1. amorphous InGaZnO4 of low density (4.75 g/cm³), Ga atom (bonded to 4 O at 1.80 to 1.89 Å), defect-free, quenched sample 6: r2SCAN with semicore states (remark: such values missed their lab check; a learned potential made the glass) ⁷¹Ga quadrupolar coupling constant C_Q -23.2 MHz